Simulation summary

The recoil ejection of WH from the surface of initially clean W(110) with 14.2 H atoms added per nm² (recoil of 11.74 eV along the outward normal given to the entire WH group with the ligands it shares with neighbours, 10 W–W, 2 W–H and 2 H–W bonds to the surface, W 1.10 Å beneath the top atom, cell area 0.85 nm², 0 K, one trajectory, leaving fragment counted as the kicked atoms and ligands that stayed on, excluding any that detached) was studied in r²SCAN molecular dynamics, where its peak force opposing the fragment's departure equals 4.26 eV/Å and its rise of the departing fragment at the greatest force equals 1.95 angstrom.